monoclinic SrWO4 (P2/c)
functional: r²SCAN
remark: doubtful: it includes the strain energy of another functional's geometry
formation energy: -2.81 eV per atom
experiment: SrWO4 (tetragonal, I41/a): formation enthalpy -1639.7 kJ/mol (298 K)

Ru2GaAl (P4/mmm)
functional: HSE
calculated band gap: 0.00 eV